Calculated properties

Calculations on Rh10BP4 (R-3m) with r2SCAN yield a formation energy of -0.7 eV per atom.